[ωB97M-V//ωB97X-D3(BJ)] gaseous V(NtBu)H3, name: (tert-butylimido)trihydridovanadium (remark: spin-contaminated; lacks the spin-orbit correction): energy change of the cation on relaxation from the neutral geometry (with rearrangement) = -3.97 eV
[ωB97M-V//ωB97X-D3(BJ)] gaseous Cu(MeCp)2, name: bis(methylcyclopentadienyl)copper (remark: a ground state's spin is unsure; spin-contaminated): E(cation, optimized) − E(cation, neutral geometry) = -0.41 eV